First-principles data

[rev-vdW-DF2] IrI(ad) → Ir(ad) + I(ad) on IrSi(011) (Si termination, b < a < c): Ir-I distance in the transition state (breaking bond) = 3.79 Å, magnitude of the transition state's imaginary frequency (rigid slab) = 25 cm-1, net Bader charge on the adsorbate in the transition state = -1.26 e, zero-point correction to the forward barrier = -0.01 eV